formula	symmetry	system	method	remark	result
rhombohedral AlPd₆La₂	R3̄m	(0001) slab, 5.8 Å slab	r²SCAN	-	mean density of states in a window of roughly ±0.2 eV centred on EF 0.430 states/eV per atom
monoclinic Pb₄Mg₃S₃Se₄	Cm	Sb_Se defect (site 4 of 4), substituted fraction x = 1/12	HSE	doubtful	total magnetic moment per cell 0.500 Bohr magnetons; largest local spin magnetic moment μ_spin 0.138 Bohr magnetons